| Compound | Case | Method | Remark | Log10 of the desorption rate constant in s⁻¹ (200 °C) | Log10 of the desorption rate constant in s⁻¹ (300 °C) | Log10 of the desorption rate constant in s⁻¹ (400 °C) |
|---|---|---|---|---|---|---|
| CF3CHCHC(CF3)O adsorbed on Al/Cu-terminated θ-CuAl2 (101) slab | - | detailed balance with unit sticking on rev-vdW-DF2 | this method missed its lab check on binding energies; the surface itself rearranges | -4.3 | -0.3 | 2.6 |
| Cu(P(CH3)3)(acac) adsorbed on Al/Cu-terminated η2-CuAl(001) (axes b < c < a) | acac: acetylacetonate | detailed balance with unit sticking on optB88-vdW//rev-vdW-DF2 | the same calculation in rev-vdW-DF2 missed its lab check on binding energies | -17.9 | -11.5 | -7.1 |
| fluorine adatom on the (110) face of CoSi2 with both cobalt and silicon in the terminating layer | - | detailed balance with unit sticking on rev-vdW-DF2 | this method missed its lab check on binding energies | -39.0 | -29.7 | -23.2 |
| CH3CH2CH2CH3 adsorbed on Al-terminated Ni2Al3(10-11) | - | detailed balance with unit sticking on r²SCAN+rVV10//rev-vdW-DF2 | the same calculation in rev-vdW-DF2 missed its lab check on binding energies | 11.4 | 12.0 | 12.4 |
| Rh(CH2CHCH2)3 adsorbed on Rh(111) | - | detailed balance with unit sticking on rev-vdW-DF2 | this method missed its lab check on binding energies | -2.4 | 1.1 | 3.5 |
| cyclo[CH2CH2CH2CH2CH2] adsorbed on Si-terminated Mo5Si3(110) | - | detailed balance with unit sticking on rev-vdW-DF2 | this method missed its lab check on binding energies | 11.3 | 12.0 | 12.4 |
| SiF2I2 surface species on tetragonal MoSi2(110) with Mo and Si in the outermost layer | - | detailed balance with unit sticking on optB88-vdW//rev-vdW-DF2 | the same calculation in rev-vdW-DF2 missed its lab check on binding energies | -5.7 | -1.8 | 1.0 |
| SiCl3CH3(ads) on Ti5Si3(0001) with Si/Ti termination | - | detailed balance with unit sticking on optB88-vdW//rev-vdW-DF2 | the same calculation in rev-vdW-DF2 missed its lab check on binding energies; the program warned about an electronic state | 6.0 | 7.9 | 9.1 |